Simulation summary

Crystal	Symmetry	System	Theory	Remark	Result
Nb14 Sn1 Zn1	P4/mmm	neutral niobium vacancy defect (site 5 of 5), simulation box of 32 atoms	DFT-HSE06	-	electronic density of states near the Fermi level (within about 0.4 eV) 0.838 states/eV per atom
Nb3 Ni1	Pm3̄n	neutral nickel vacancy defect, simulation box of 32 atoms	DFT-HSE06	-	electronic density of states near the Fermi level (within about 0.4 eV) 0.830 states/eV per atom
Nb2 Ru1	-	(001)-oriented slab, approximately 10 Å thick, with V on the outermost Nb sites	DFT (LDA)	-	net spin moment 0.66 μ_B/atom
Ni10SiGe	P-1	-	r2SCAN-L	doubtful: it includes the strain energy of another functional's geometry	heat of formation -0.17 eV per atom
Pd1 V1	P4/mmm	-	MEAM (force field)	without LO-TO splitting	highest optical phonon frequency at Γ 268 1/cm
Ga1 La1 Pd2(112̄0)	R3̄m	4.4 Å thick	DFT-PBEsol	-	electronic density of states near the Fermi level (within about 0.2 eV) 0.448 states/eV per atom
Ca2CuAl3	P63/mmc	(10-10) surface, 9.7 Å film	DFT-r2SCAN	-	electronic density of states near the Fermi level (within about 0.2 eV) 0.468 states/eV per atom
Co3 Hf2 Sc2(0001)	R3̄m	14.0 Å thick	DFT-PBEsol	-	γ_surf 1.62 J/m²
Al1 As2 Zr6	-	(101̄0)-oriented slab, ca. 13 Å thick, in the ordered crystal's own setting, outermost Zr sites occupied by Ti	DFT-PBEsol	-	net spin moment 0.17 μ_B/atom
Au1 Fe2 Rh1(100)	I4/mmm	7.6 Å thick	DFT-PBEsol	-	avg. NN distance rNN 2.576 Å; film thickness t from the outermost nuclear positions 5.930 Å; smallest interatomic separation 2.544 Å
CuSnSbSe3	P21/m	neutral Sb vacancy, 24-atom cell, from the pure elements	SCAN+rVV10	doubtful: it includes the strain energy of another functional's geometry	ΔEf 0.59 eV
La5 S3 Se1 Tl1	Cm	-	DFT-r2SCAN	-	average distance d_avg from Se to the 6 nearest atoms 3.061 Å; average distance d_avg from S to the 6 nearest atoms 3.013 Å
YSc2Ir3	P4/mmm	(110) surface, 6.8 Å film	DFT-r2SCAN	-	γ_surf 1.81 J/m²
α-sodium metavanadate(001)	-	11.1 Å thick	DFT-HSE06	-	VBM depth below vacuum 8.07 eV
Al1 Ti3 Zr2	P6̄2c	neutral titanium-on-zirconium antisite, simulation box of 36 atoms	DFT-r2SCAN	-	average nearest-neighbor outward relaxation at the defect site -0.038 Å; largest atomic shift in the host crystal 0.073 Å
Sc4 Se1 Te4	C2/m	substitutional phosphorus impurity at the tellurium site (5-fold site), on 1 of 12 sublattice sites	DFT-HSE06	-	substitution energy E_sub -0.36 eV
S2 Sc2 Se1	Immm	substitutional titanium impurity at the scandium site, on 1 of 18 sublattice sites	MACE-MPA-0 (machine-learned potential)	-	substitution energy E_sub 1.64 eV
Ge1 Th2(101)	I4/mcm	4.6 Å thick	DFT-PBEsol	-	γ_surf 1.42 J/m²
Pd8 Sr3 Y1	Cm	-	DFT-PBEsol	-	electronic density of states near the Fermi level (within about 0.4 eV) 0.527 states/eV per atom
BaCrO₄ (barium chromate)	I4₁/amd	(100) surface, 7.8 Å thick	DFT-PBEsol	-	VBM depth below vacuum 6.89 eV
Ge2 Nb2 Ti1	P4/mbm	-	DFT-r2SCAN	-	optical reflectivity at a wavelength of 589 nm 51.66 %; RI at 589 nm 3.119; RI at 193 nm 2.373; extinction coefficient κ (λ = 193 nm) 2.712
Ca1 Cu4 Ni2(101)	I4/mmm	3.8 Å thick	vdW-DF-cx	doubtful: it includes the strain energy of another functional's geometry	γ_surf 2.15 J/m²
MgPd2As	Cmcm	(001) surface, 10.8 Å film	CHGNet 0.3.0 (machine-learned potential)	-	γ_surf 0.62 J/m²
Ca5RhPd4	P4/mmm	(110) surface, 7.4 Å film	DFT-PBEsol	doubtful	electronic density of states near the Fermi level (within about 0.2 eV) 0.394 states/eV per atom
K1 Na2 Se4 V1	-	(100)-oriented slab, thickness: approx. 11 Å, indexing: ordered cell	MS1	-	E_vac − E_CBM 4.41 eV
AgCu9	C2/m	-	optPBE-vdW	doubtful: it includes the strain energy of another functional's geometry	heat of formation 0.05 eV per atom
YAg2In	Fm-3m	(110) surface, 7.3 Å film	DFT-r2SCAN	-	electronic density of states near the Fermi level (within about 0.2 eV) 0.585 states/eV per atom
Au2 Cu1 Sn1 Te4	I4̄2m	neutral interstitial hydrogen atom, 32-atom cell, μi = μi(pure element)	DFT-PBEsol	-	ΔEf 0.48 eV
Al1 Au1 Ti1(110)	I4mm	8.3 Å thick	DFT-r2SCAN	-	electronic density of states near the Fermi level (within about 0.2 eV) 0.846 states/eV per atom
Ag2 Al1 Zn5	I4/mmm	-	HSE12s	-	electronic density of states near the Fermi level (within about 0.4 eV) 0.248 states/eV per atom
Au4 In1 Sr1 Zn1(100)	I4̄m2	7.1 Å thick	HISS	doubtful: it includes the strain energy of another functional's geometry	γ_surf 0.82 J/m²
Fe2 Mn1 Ni2 Pd1	-	(110)-oriented slab, approximately 7 Å thick, with Co on the outermost Mn sites	DFT-HSE06	-	calculated VBM–CBM gap 0.00 eV